compound	symmetry	system	functional	remark	result
Ga₂S₂Te	I4₁md, tetragonal	+2.4% biaxial strain in the (001) plane, other dimensions held	LDA	-	calculated min. direct gap 1.978 eV
Hf₂CS MAX phase	-	-	r²SCAN	-	atomic volume 15 A^3/atom
TiPdNi₂Si₄	Pm, monoclinic	-2% biaxial strain in the (001) plane	LDA	-	distance from titanium to the furthest atom in its first coordination sphere 2.895 Å; lattice strain perpendicular to the (001) planes 2.515 %
PbSi₂C₃	Imm2, orthorhombic	+2.4% uniaxial strain along [010]	PBEsol+D3(BJ)	doubtful	hole conductivity effective mass (directional harmonic mean) 0.904 m₀